Calculated properties

| crystal | symmetry | system | functional | remark | result |
|---|---|---|---|---|---|
| hafnium nitride (HfN) | Fm-3m | vacancy-assisted Sc migration, substituting for Hf, as a complex with a vacant Hf site | RPBE on r²SCAN geometries | the same calculation in r2SCAN missed its lab check | activation energy for diffusion with a frozen-in vacancy concentration 4.36 eV |
| CO2 on the wurtzite ZnO (10-10) surface, bare | - | molecular adsorption, coverage 0.75 nm⁻² | r²SCAN+rVV10 | - | ΔE_ads (negative means binding) -1.28 eV |
| amorphous mixed oxide of indium, gallium and zinc in the atomic proportions 1:2:1 | - | Zn atom (with a share of the trapped electrons; neighbours O at 1.97, 2.02 and 2.22 Å; nearest metal Ga at 2.44 Å; 2.02 Å from the defect) at an O vacancy with one H 2.4 Å away (charge -1; as H on metal; the missing O was bonded to 3 Ga; the metals nearest to the vacant site are Ga at 1.4 Å, Zn at 2.0 Å, Ga at 2.3 Å, Zn at 3.0 Å and Ga at 3.2 Å) | r2SCAN | not checked against measurements; a learned potential made the glass; metals trap two of the electrons, and in HSE06 such forms are almost never as stable as charge +1; without the cell's charged background, about 0.2 eV higher per unit of positive charge; with the core hole its sign may differ | Zn 1s XPS binding energy shift (initial-state approximation) referenced to the mean of all Zn sites in the defect-free film 0.74 eV; initial-state chemical shift of the Zn 1s XPS binding energy from the same atom's defect-free value 0.82 eV |
| reaction Co(acac)3* → Co(CH3C(O)CHC(CH2)O)(acac)2* + H* on Si-terminated CoSi2(111) precovered with 2.0 N(CH3)2 per nm² | - | 1.49 nm² cell, acac: acetylacetonate | rev-vdW-DF2 | this method missed its lab check on clean surfaces' barriers; it binds differently on the clean surface | change in transition-state energy from the clean surface, with both energies relative to the gas 0.41 eV |
| amorphous phase of Na2Si2O5 | - | one H2 molecule | r²SCAN+rVV10 | not checked against measurements; a learned potential made the glass | insertion energy at the most favorable site (from the gas phase, negative when bound, median across 5 cells) -0.17 eV; E_sol + ΔZPE (lowest-energy site, free-gas reference, negative if bound, median of 5 cells) -0.03 eV |
| MgZnSe2 | P-4m2 | Te(Se), atomically ordered alloy | DD-RSH-CAM | - | highest stable charge state 2 e; lower end of the stable charge-state range 0.00 e |
| amorphous mixed oxide of indium, gallium and zinc in the atomic proportions 1:4:1 | - | O atom (neighbours Ga at 1.84 Å (which has 4 O), Zn at 1.99 Å (4 O), In at 2.11 Å (6 O); 2.58 Å from the defect) at an O vacancy (charge 0; the missing O was bonded to 2 Ga and 1 Zn; nearest metals Ga at 1.5 Å, Ga at 1.6 Å, Zn at 2.2 Å, Zn at 3.6 Å and Zn at 3.6 Å), 1 eV broadening, energies calibrated against the measured ZnO peak | r²SCAN with a full core hole | such values missed their lab check; a learned potential made the glass | O K-edge onset energy (σ = 0.25 Mb) 531.89 eV; O K-edge XAS centroid (528–548 eV) 538.55 eV; oxygen K-edge absorption peak energy (1st of 4 peaks) 533.6 eV; hν at the 2nd of 4 O K-edge absorption maxima 536.4 eV; energy of the 3rd of 4 absorption maxima at the oxygen K edge 539.9 eV; O K-edge NEXAFS peak position (4th of 4) 544.0 eV |
| CCHCHCC adsorbed on Rh(211) precovered with 16.9 O per nm² | - | 1.07 nm² cell | rev-vdW-DF2 | the surface itself rearranges; the layer rearranges into a higher form than its reference, and a lower one may exist; the layer has a lower arrangement that the search missed; may include a further rebuilding of the surface; the layer is metastable | adsorbate net charge from Bader charge analysis -0.49 e; work function change upon adsorption, ΔΦ -0.31 eV; wavenumber of the stiffest harmonic adsorbate mode 3088 cm^-1 |
| N2 on Mo(110) with 1.7 preadsorbed C6H6 per nm² | - | in-plane cell area 1.75 nm² | r²SCAN+rVV10//rev-vdW-DF2 | the same calculation in rev-vdW-DF2 missed its lab check on clean surfaces | binding energy to the surface (negative if bound) -1.85 eV |
| a-InGaZnO4 (low density, 4.75 g/cc) | - | O atom (bonded to 1 In, 1 Ga and 1 Zn; 3.06 Å from the defect) at an O vacancy (charge 0; the missing O was bonded to 2 In and 1 Ga; nearest metals Ga at 1.4 Å, In at 2.0 Å, In at 2.0 Å, Ga at 3.1 Å and Zn at 3.1 Å) | LAK on r²SCAN geometries | such values missed their lab check; a learned potential made the glass | NQCC C_Q for ¹⁷O 5.04 MHz |
| Ta/Ni(111) (single adatom, 1.5% biaxial compression) | - | - | transition-state theory on RPBE | not checked against measurements | per-path rate constant for hopping in the lowest-barrier direction at 25 °C 7.4e+10 s⁻¹ |
| alpha-alumina | R-3c | La(Al)–C(Al), charge 0, spin 1/2, about C1 symmetry, nucleus: Al with 6 O at 1.76 to 2.05 Å, 2.44 Å from the atom with the most spin | DD-PBE0 on HSE06 geometries | the isotropic part lacks core polarization | isotropic ²⁷Al HFCC 12.7 MHz; axial part b of the aluminum-27 hyperfine interaction (A∥ = A_iso + 2b) 1.17 MHz |